free-standing (001) slab of tetragonal (P42/nmc) ZrO2 with 6 cation layers, indexed on a 3.6 × 3.6 × 5.2 Å cell, with 2 HCl taken up on each face per 26 Å² cell | r²SCAN+rVV10 (remark: not checked against measurements) | surface stress along the cell's 5.08 Å edge (positive if tensile) -4.10 N/m | surface stress perpendicular to the cell's 5.08 Å edge (positive if tensile) -4.09 N/m | magnitude of the shear surface stress along the cell's 5.08 Å edge 0.29 N/m